Computed values

CaY2Au2AgIn3 (Amm2, no. 38)
functional: r2SCAN
density of states within about 0.4 eV of the Fermi level: 0.432 states/eV per atom

Fe8Au (Immm), spins ferromagnetic
functional: LDA
density of states within about 0.4 eV of the Fermi level: 0.959 states/eV per atom
spin polarisation near the Fermi level: -10.34 %
largest spin moment on one atom: 2.481 μB

NbSn3S5Se3 (Cm, no. 8), pressurized to 0.5 GPa
functional: PBEsol
density of states within about 0.4 eV of the Fermi level: 0.299 states/eV per atom

NaLuTe2 (P-6m2, no. 187)
functional: PBEsol+D3
density of states within about 0.4 eV of the Fermi level: 0.425 states/eV per atom

ordered PbGe0.25Si1.75 (P3m1, no. 156), pressurized to 4 GPa
functional: HSE06
remark: doubtful: the cell's symmetry or starting geometry may have kept it from a lower structure
density of states within about 0.4 eV of the Fermi level: 0.327 states/eV per atom

HfTaTi2O8 (C2/m, no. 12)
functional: MS-B86bl
density of states within about 0.4 eV of the Fermi level: 0.211 states/eV per atom
spin polarisation near the Fermi level: 82.50 %
largest spin moment on one atom: 0.436 μB

HfPt4Se7Te3 (P3m1, no. 156)
functional: rev-vdW-DF2
density of states within about 0.4 eV of the Fermi level: 0.313 states/eV per atom

IrPd2 (Pnma, no. 62)
functional: PBEsol
density of states within about 0.4 eV of the Fermi level: 1.458 states/eV per atom

HfPd9Ga2 (P4/mmm, no. 123)
functional: SCAN
density of states within about 0.4 eV of the Fermi level: 0.582 states/eV per atom

Ta12RhAuSb2 (Pmm2, no. 25), under biaxial strain of +1.6% in the (001) plane
functional: PBEsol
density of states within about 0.4 eV of the Fermi level: 0.846 states/eV per atom
energy relative to the unstrained cell: 12.10 meV/atom
mean in-plane stress, positive in tension: 6.621 GPa

Ni10CuPd (P-6m2)
functional: TM
density of states within about 0.4 eV of the Fermi level: 1.468 states/eV per atom
spin polarisation near the Fermi level: -71.69 %
largest spin moment on one atom: 0.738 μB

Cu3SbS4 (P-43m, no. 215), P-43m-type ordering
functional: HSE06
density of states within about 0.4 eV of the Fermi level: 0.122 states/eV per atom

Ag2PbS3 (Cc, no. 9)
functional: r²SCAN+rVV10
density of states within about 0.4 eV of the Fermi level: 0.272 states/eV per atom

CaRuPb2O6 (R-3, no. 148), R-3 site ordering, fraction of unlike pairs = 50%
functional: r2SCAN
density of states within about 0.4 eV of the Fermi level: 0.204 states/eV per atom
spin polarisation near the Fermi level: 37.65 %
largest spin moment on one atom: 1.527 μB
energy relative to the R-3 order with 57% unlike pairs: 61.20 meV/atom

CaPdIn4 (Cmcm)
functional: LDA
density of states within about 0.4 eV of the Fermi level: 0.380 states/eV per atom

YRu4Si6 (I-42m), -1.5% uniaxial strain along [110]
functional: TM
density of states within about 0.4 eV of the Fermi level: 0.366 states/eV per atom